Calculated properties

| Compound | System | Theory | Maximum local spin moment [Bohr magnetons] |
|---|---|---|---|
| CrSiTe<sub>3</sub> | sheet | LDA | 3.104 |